DFT results

We ran transition-state theory on RPBE with PBEsol's prefactor on one Rh adatom at the A step of Pt(111), the step with a square microfacet (remark: the same calculation in r2SCAN+rVV10 missed its lab check on barriers; functionals disagree on its spin) and found that its per-path rate constant for hopping along the foot of the step at 25 °C is 0.38 s⁻¹, its per-path rate constant for hopping along the foot of the step at 100 °C is 160 s⁻¹, its per-path rate constant for hopping along the foot of the step at 250 °C is 170000 s⁻¹ and its per-path rate constant for hopping along the foot of the step at 400 °C is 7.9e+06 s⁻¹. When one Mn adatom at the A step of Rh(111), the step with a square microfacet is calculated with transition-state theory on PBEsol (remark: the same calculation in r2SCAN+rVV10 missed its lab check on barriers), the per-path rate constant for hopping along the foot of the step at 25 °C is 35000 s⁻¹, the per-path rate constant for hopping along the foot of the step at 100 °C is 1.5e+06 s⁻¹, the per-path rate constant for hopping along the foot of the step at 250 °C is 1.1e+08 s⁻¹ and the per-path rate constant for hopping along the foot of the step at 400 °C is 1.1e+09 s⁻¹. When one Rh adatom at the A step of Hf(0001), the step with a square microfacet is calculated with transition-state theory on RPBE with PBEsol's prefactor (remark: the same calculation in r2SCAN+rVV10 missed its lab check on barriers; the slab's magnetism may be an artefact), the per-path rate constant for hopping along the foot of the step at 25 °C is 2.8 s⁻¹, the per-path rate constant for hopping along the foot of the step at 100 °C is 740 s⁻¹, the per-path rate constant for hopping along the foot of the step at 250 °C is 430000 s⁻¹ and the per-path rate constant for hopping along the foot of the step at 400 °C is 1.5e+07 s⁻¹. When a single indium adatom at a close-packed step of Ir(100) is calculated with transition-state theory on r2SCAN+rVV10 (remark: this method missed its lab check on barriers), the per-path rate constant for hopping along the foot of the step at 25 °C is 54000 s⁻¹, the per-path rate constant for hopping along the foot of the step at 100 °C is 1.9e+06 s⁻¹, the per-path rate constant for hopping along the foot of the step at 250 °C is 1.1e+08 s⁻¹ and the per-path rate constant for hopping along the foot of the step at 400 °C is 1.1e+09 s⁻¹. We ran transition-state theory on r2SCAN+rVV10 with PBEsol's prefactor on one adsorbed chromium atom at a step with a triangular microfacet (B type) on the (111) surface of palladium (remark: this method missed its lab check on barriers; the adatom is metastable, as it's lower once it enters or rearranges the surface; the slab's magnetism may be an artefact) and found that its per-path rate constant for hopping along the foot of the step at 25 °C is 130000 s⁻¹, its per-path rate constant for hopping along the foot of the step at 100 °C is 3.8e+06 s⁻¹, its per-path rate constant for hopping along the foot of the step at 250 °C is 1.8e+08 s⁻¹ and its per-path rate constant for hopping along the foot of the step at 400 °C is 1.5e+09 s⁻¹.